Simulation summary

In4P3As in #121 / HSEsol / calculated minimum direct band gap: 1.073 eV
NaCl-type sodium bromide, under biaxial strain of -0.5% in the (110) plane / WC / harmonic average of the effective mass of holes over crystal directions: 0.958 m₀